DFT results

r²SCAN+SOC predicts that cadmium incorporated on the zinc sublattice in Y4PtZn2Al [R-3m] (1 in 8) has a near-Fermi-level density of states (DOS, window half-width ≈ 0.4 eV) of 0.510 states/eV per atom.

BEEF-vdW predicts that V3Mo8 (100) [C2/m] (4.7 Å film) (remark: doubtful: it includes the strain energy of another functional's geometry) has a surface formation energy of 3.09 J m⁻².

DFT-LDA gives chalcopyrite GaAlAs2 a theoretical widest DOS gap near the Fermi level EF of 1.064 eV and a theoretical electronic gap between occupied and empty levels of 1.064 eV.

r²SCAN-L predicts that a neutral copper-on-magnesium antisite in SrMgCu2 [P63/mmc] (32-atom cell, from the pure elements) (remark: doubtful: it includes the strain energy of another functional's geometry) has a defect formation energy of 0.15 eV.

HSE06 hybrid DFT predicts that Zr2TaMoC4 (11-20) [R3m] (6.4 Å film) has a theoretical bandgap of 0.00 eV.

TM gives germanium incorporated on the gallium sublattice in Ta4ZnGaC2 [P-6m2] (1 in 4) a near-Fermi-level density of states (DOS, window half-width ≈ 0.4 eV) of 0.377 states/eV per atom.

DFT (PBEsol) gives a neutral carbon vacancy in dolomite-type CaCoC2O6 (40-atom cell) (remark: doubtful: the moment doesn't fit the electron count, so bands are partly filled on this k-mesh) a total spin moment ms of the cell of 14.29 Bohr magnetons and a largest single-site spin moment (m_max) of 2.642 Bohr magnetons.

DFT (PBEsol) predicts that aluminum incorporated on the silicon sublattice (next to 4 Ni and 6 V) in VNiSi [P3m1] (1 in 12) has a substitution energy E_sub of 0.70 eV.

r2SCAN meta-GGA predicts that L12 Fe3Ga (311) [Pm-3m] (4.3 Å film) has a magnetization M of 2.04 μ_B/atom.

DFT (PBEsol) predicts that Ru5Co7 [P3m1] has a near-Fermi-level density of states (DOS, window half-width ≈ 0.4 eV) of 1.117 states/eV per atom, a degree of spin polarisation around EF of -15.59 %, a GH of 137.5 GPa, a VRH Young's modulus of 352.4 GPa, an elastic stiffness coefficient c11 of 471.8 GPa and an elastic stiffness coefficient c12 of 191.6 GPa.

r2SCAN meta-GGA predicts that lead incorporated on the yttrium sublattice in 3R delafossite YCuO2 (1 in 7) has a substitution energy E_sub of 7.48 eV.

r²SCAN+D3(BJ)-ATM predicts that S substituting for Cl (4-fold site) in KCl3 [P-1] (1 in 24) (remark: doubtful: it includes the strain energy of another functional's geometry) has a substitution energy E_sub of 1.19 eV.

DFT (PBEsol) gives a neutral Al vacancy (4-fold site) in Ga5Al2N5P2 [P1] (28-atom cell) (remark: doubtful) a total spin moment ms of the cell of 0.011 Bohr magnetons and a largest single-site spin moment (m_max) of 0.004 Bohr magnetons.

rev-vdW-DF2 predicts that WTiMo2Te8 [P-6m2] has a near-Fermi-level density of states (DOS, window half-width ≈ 0.4 eV) of 0.276 states/eV per atom.

DFT (PBEsol) predicts that a neutral sodium-on-thallium antisite in Na2LiTlCl6 [R3] (40-atom cell, from the pure elements) has a defect formation energy of 1.46 eV.

AM05 gives antimony incorporated on the bismuth sublattice in LiBi [P4/mmm] (1 in 16) a near-Fermi-level density of states (DOS, window half-width ≈ 0.4 eV) of 0.335 states/eV per atom.